DFT results

Task: estimate the TM result for V_Zr⁰ in ZrGaAl2 (space group P4/mmm) (32-atom cell, from the pure elements) (remark: doubtful: it includes the strain energy of another functional's geometry).
Answer: formation energy 1.9 eV

Q: What does SevenNet-0 (machine-learned potential) give for the (1 0 0) face of Ba2YO3F (space group P4/nmm) (8.7 Å film)?
A: The surface energy is 0.6 J/m2.

Q: What does HSE06 hybrid DFT give for the (1 0 0) face of Sr2MnTeO6 (space group I4/m) (8.4 Å film) (remark: not the ground state)?
A: The net magnetic moment is 0.4 μB/atom.

Task: estimate the PET-MAD-S 1.6 (machine-learned potential) result for B3NPAs (space group Cm).
Answer: formation energy -0.2 eV/atom